First-principles data

With PBEsol on HSE06 geometries, we obtain for Au on Si's site next to interstitial H in diamond cubic Si [Fd-3m] (charge 0, spin 1, about Cs symmetry, nucleus: Si with 3 Si at 2.33 to 2.35 Å and 1 Au at 2.36 Å, 2.36 Å from the atom with the most spin) (remark: the ground state is unsure; the isotropic part lacks core polarization) an A_iso(²⁹Si) of -9.33 MHz and an anisotropic part b of the silicon-29 hyperfine interaction (where A∥ = a + 2b) of -4.60 MHz.